crystal	space group	functional	lowest optical-branch frequency at the BZ center (negative for an imaginary mode) [1/cm]
In2Ga2P3Sb	Pm, monoclinic	SevenNet-0 (machine-learned potential)	41.03
InBAsP	Pmm2	PET-OMat-S (machine-learned potential)	85.52
CuPt-ordered InGaSb2	R3m	PBE+D3(BJ)	34.63
VMoSe5	I4mm, tetragonal	PET-OMAD-S (machine-learned potential)	-25.71